La2Cu3ZnAl4 (P-4m2) was studied in r²SCAN, where its C_abs/V of a small sphere in water (400–700 nm) equals 18 μm²/μm³ and its C_abs/V of a small sphere in water (700–1350 nm) equals 7.1 μm²/μm³.
Ti4SiP (P4/mcc) was studied in r²SCAN, where its C_abs/V of a small sphere in water (400–700 nm) equals 15 μm²/μm³ and its C_abs/V of a small sphere in water (700–1350 nm) equals 4.7 μm²/μm³.
Within r²SCAN, SrCaCu10 (Pmmm) is found to have a C_abs/V of a small sphere in water (400–700 nm) of 27 μm²/μm³ and a C_abs/V of a small sphere in water (700–1350 nm) of 3.4 μm²/μm³.
HfNiP (P63/mmc) was studied in r²SCAN, where its C_abs/V of a small sphere in water (400–700 nm) equals 14 μm²/μm³ and its C_abs/V of a small sphere in water (700–1350 nm) equals 7.4 μm²/μm³.